freestanding ZrO2 membrane with (101) faces and 8 cation layers, derived from the polar oIII polymorph (Pca2_1), polar axis c, with 4 H2O taken up on each face per 37 Å² cell
functional: r²SCAN+rVV10
remark: not checked against measurements; it may have no barrier to the lower form; only metastable
average Bader charge per cation in cation layer 7 from the P+ surface: 2.69 e
average Bader charge per cation in cation layer 8 from the P+ surface: 2.71 e

freestanding HfO2 membrane with (011) faces and 12 cation layers, derived from the polar oIII polymorph (Pca2_1), polar axis c, with 1 × (F⁻ added on the positive face and O replaced by F on the negative face) per 37 Å² cell
functional: r²SCAN+rVV10
remark: not checked against measurements
average Bader charge per cation in cation layer 7 from the P+ surface: 2.66 e
average Bader charge per cation in cation layer 8 from the P+ surface: 2.66 e
average Bader charge per cation in cation layer 9 from the P+ surface: 2.66 e
average Bader charge per cation in cation layer 10 from the P+ surface: 2.66 e
average Bader charge per cation in cation layer 11 from the P+ surface: 2.68 e
average Bader charge per cation in cation layer 12 from the P+ surface: 2.61 e